{"formula": "α-cristobalite GeO2", "sg": "P41212", "xc": "r²SCAN", "lowest optical phonon at the zone centre (negative if imaginary) [cm⁻¹]": 71.92}
{"formula": "KCdSb", "sg": "P4/nmm", "case": "uniaxial ε_[110] = +1.5%, ε⊥ = 0", "xc": "AM05", "remark": "doubtful", "lowest optical phonon at the zone centre (negative if imaginary) [cm⁻¹]": 37.31}
{"formula": "AuAgGa₂", "sg": "Fm3̄m", "xc": "MACE-MPA-0 (machine-learned potential)", "lowest optical phonon at the zone centre (negative if imaginary) [cm⁻¹]": 55.11}
{"formula": "SnGe₄Si₇", "sg": "Cm", "xc": "GGA-PBE", "lowest optical phonon at the zone centre (negative if imaginary) [cm⁻¹]": 43.57}
{"formula": "InGaAsSb", "sg": "Pmm2", "case": "(001) in-plane biaxial strain of +2.4%", "xc": "PET-MAD-S 1.6 (machine-learned potential)", "lowest optical phonon at the zone centre (negative if imaginary) [cm⁻¹]": 58.87}
{"formula": "Pb₂HfZrO₆", "sg": "I4mm", "xc": "MACE-MPA-0 (machine-learned potential)", "lowest optical phonon at the zone centre (negative if imaginary) [cm⁻¹]": -65.80}
{"formula": "sphalerite-type CdSe", "case": "under biaxial strain of +2% in the (001) plane, other dimensions fixed", "xc": "bond-order (force field)", "lowest optical phonon at the zone centre (negative if imaginary) [cm⁻¹]": 213.0}
{"formula": "ZrS₂", "case": "ultrathin sheet, uniaxial strain of +2.4% in the sheet plane, transverse to the shortest primitive vector", "xc": "GFN1-xTB (tight binding)", "lowest optical phonon at the zone centre (negative if imaginary) [cm⁻¹]": 147.9}
{"formula": "Ga₃Al₂As₄Bi", "sg": "R3m", "xc": "GGA-PBE", "lowest optical phonon at the zone centre (negative if imaginary) [cm⁻¹]": 30.69}
{"formula": "B2AlP2As", "sg": "P3m1", "case": "+2.4% uniaxial strain along [0001], other dimensions held", "xc": "GGA-PBE", "lowest optical phonon at the zone centre (negative if imaginary) [cm⁻¹]": 106.2}
{"formula": "ThCr2Si2-type BaRu₂As₂", "xc": "GGA-PBEsol", "lowest optical phonon at the zone centre (negative if imaginary) [cm⁻¹]": 81.31}
{"formula": "Au2GeP2", "sg": "Cmcm", "case": "on the lattice of Au2PbP2", "xc": "r²SCAN", "lowest optical phonon at the zone centre (negative if imaginary) [cm⁻¹]": -62.76}